BeO (F-43m) by AFQMC on cohesion (against r²SCAN) -> ΔE_coh (AFQMC − DFT) -0.14 eV atom⁻¹
hexagonal Li₂NaN (P6₃/mmc, hexagonal) by AFQMC on cohesion (against r²SCAN) -> ΔE_coh (AFQMC − DFT) 0.06 eV atom⁻¹
orthorhombic AlSbO₄ (Cmmm, orthorhombic) by AFQMC on cohesion (against r²SCAN) -> ΔE_coh (AFQMC − DFT) 0.00 eV atom⁻¹
orthorhombic BeCN₂ (Cmc2₁, orthorhombic) by AFQMC on cohesion (against r²SCAN) -> ΔE_coh (AFQMC − DFT) -0.09 eV atom⁻¹